First-principles data

According to r2SCAN, Ag2NiCr2Se6 (space group C2/m) has an elastic constant (C46) of 1.3 GPa.
According to r2SCAN, Pt3Cu4 (space group R3) has a mean Bader basin volume (Pt) of 16.8 Å³ and a mean Bader basin volume (Cu) of 10.8 Å³.
At the r²SCAN+rVV10 level, AuICl6 (space group P-1) shows a hole mass (at 20° from [1−1−1]) of 1.4 m_e, a hole mass (at 13° from [11−1]) of 2.9 m_e and a hole mass (at 22° from [101]) of 3.8 m_e.
At the r2SCAN level, monoclinic Ag<sub>8</sub>Au<sub>2</sub>Ga (space group C2/m) shows a field gradient Vzz (Ga) of -0.70 ×10²¹ V/m², a field gradient's asymmetry (Ga) of 0.89, a quadrupole coupling size (Ga) of 2.91 MHz and a highest NQR line (Ga) of 1.64 MHz.